Calculated properties

PtNi$_2$Si$_4$ in R$\bar{3}$m by HSE06 hybrid DFT → E$_{form}$ -0.5 eV atom⁻¹